Crystal; Symmetry; Case; Method; Elastic strain energy [meV atom⁻¹]; Tension-positive uniaxial stress [GPa]
NaAgF6; No. 148; [1-100] axis strained uniaxially by +2%; r²SCAN; 0.219; 0.253